Crystal  Symmetry  System  Method  Result
Pb2Zn2STe3  Pm  -  r2SCAN  crystal density 6.580 g/cc; mean NN distance 2.655 Å; a 7.354 Å; cell parameter along the b axis 4.252 Å; c 7.748 Å; lattice parameter β (conventional cell) 90.39 °
VRh2Pt  P4/mmm  -  r2SCAN  ρλ along the c-axis 8.966 10⁻¹⁶ Ω m²
BeSe (beryllium selenide)  P4_2/mnm, no. 136  +2% [001] uniaxial strain, lateral dimensions fixed  PET-MAD-S 1.6 (machine-learned potential)  minimum optical phonon frequency ω_min at the Γ point (imaginary modes negative) 51.48 1/cm
sodium copper zirconium telluride (Na2Cu2ZrTe4)  C2/m, no. 12  -  HSE06  DOS within ~0.2 eV of EF 0.046 states/eV per atom